Computed values

[r2SCAN+rVV10] β2(2×4) GaAs (001) slab with an otherwise bare surface, reaction AsHC(CH3)3* → AsH* + H* + CH2C(CH3)2(g) (β-hydride elimination; the group's β H atom goes to a surface Ga atom that is two bonds from its site) at a threefold atom at the trench's edge and the dimer atom that it bears (Ga-AsHC(CH3)3 and As-H), surface supercell of 2.55 nm² (remark: the reference surface relaxed to a lower form): H-Ga bond length of the newly formed bond in the product = 1.56 Å